## Ta2Ru3IrAl2 (space group P4mm), (110) surface, 4.3 Å film
DFT-HSE06 results
remark: doubtful: it includes the strain energy of another functional's geometry
surface energy: 2.43 J/m2

## Ta4Mo3 (space group R3m), (11-20) surface, 11.3 Å film
BEEF-vdW results
remark: doubtful: it includes the strain energy of another functional's geometry
surface energy: 2.72 J/m2

## MgMnGe (space group P4/nmm), (100) face, 7.7 Å film
DFT (LDA) results
remark: doubtful: it includes the strain energy of another functional's geometry
surface energy: 1.57 J/m2

## Pt3CuAl6 (space group P3m1), (11-20) surface, 4.2 Å film
DFT-HSE06 results
remark: doubtful: it includes the strain energy of another functional's geometry
surface energy: 1.50 J/m2

## Rb2CaZn2S4 (space group C2/m), (010) face, 5.9 Å film
DFT-HSE06 results
surface energy: 0.60 J/m2

## Al2B2P3Sb (space group R3m), (11-20) face, 7.3 Å film
PET-OMat-S (machine-learned potential) results
surface energy: 0.76 J/m2

## CeSF (space group P4/nmm), (100) face, 13.6 Å film
MACE-MPA-0 (machine-learned potential) results
surface energy: 0.74 J/m2

## MnAlSi (space group P4/nmm), (001) face, 22.8 Å film
DFT-PBEsol results
surface energy: 1.79 J/m2

## hcp Sn, (0001) face, 21.3 Å film
HSE12 results
remark: doubtful: it includes the strain energy of another functional's geometry
surface energy: 0.41 J/m2
measured: Sn (I41/amd): mean surface energy = 0.68 J/m² (at the melting point)

## TiV6Mn2 (space group C2/m), (100) surface, 8.8 Å film
DFT-HSE06 results
remark: doubtful: it includes the strain energy of another functional's geometry
surface energy: 3.41 J/m2

## Pb3Sn2SeTe4 (space group I4/mmm), (100) surface, 4.5 Å film
r2SCAN+SOC results
remark: doubtful: it includes the strain energy of another functional's geometry
surface energy: 0.17 J/m2

## BaPdSi3 (space group I4mm), (100) face, 6.6 Å film
AM05 results
remark: doubtful: it includes the strain energy of another functional's geometry
surface energy: 0.95 J/m2

## In3GaP2Sb2 (space group R3m), (11-20) face, 4.3 Å film
PET-MAD-S 1.6 (machine-learned potential) results
surface energy: 0.46 J/m2

## B2 ScIr, (110) face, 6.8 Å film
PET-OMAD-S (machine-learned potential) results
surface energy: 2.01 J/m2

## HfFeGe (space group I4/mmm), (100) face, 3.7 Å film
DFT-PBEsol results
surface energy: 2.31 J/m2

## TiAl2 (space group Pmmn), (100) face, 7.7 Å film
DFT-r2SCAN results
surface energy: 1.54 J/m2

## Sr2Bi3 (space group Pnna), (001) face, 6.6 Å film
DFT-HSE06 results
remark: doubtful: it includes the strain energy of another functional's geometry
surface energy: 0.65 J/m2

## AgCu2Sn4 (space group R-3m), (10-11) face, 3.7 Å film
DFT-PBEsol results
surface energy: 0.62 J/m2

## MgScRhZn (space group F-43m), (110) face, 11.3 Å film
DFT-HSE06 results
remark: doubtful: it includes the strain energy of another functional's geometry
surface energy: 1.27 J/m2

## W3Mo2Ni (space group Amm2), (010) face, 6.4 Å film
DFT-r2SCAN results
surface energy: 3.23 J/m2

## Ca3Mg4La (space group P4/mmm), (110) face, 5.5 Å film
r2SCAN+SOC results
remark: doubtful: it includes the strain energy of another functional's geometry
surface energy: 0.65 J/m2

## BaMnRuP2 (space group I-4m2), (100) face, 5.8 Å film
DFT-PBEsol results
surface energy: 1.53 J/m2

## SrLaZn2Si2 (space group P-3m1), (11-20) face, 6.3 Å film
DFT-HSE06 results
remark: doubtful: it includes the strain energy of another functional's geometry
surface energy: 1.18 J/m2

## RbLiTeCl6 (space group P312), (11-20) face, 9.9 Å film
mBEEF results
remark: doubtful: it includes the strain energy of another functional's geometry
surface energy: 0.25 J/m2